Task: estimate the PBEsol+D3(BJ) result for tetragonal AgInBr4 (I-4, no. 82) (at 3 GPa) (remark: doubtful: it relaxed to a cell whose proportions differ from the given one's by over 8%).
Answer: V/N 26.1 Å³/atom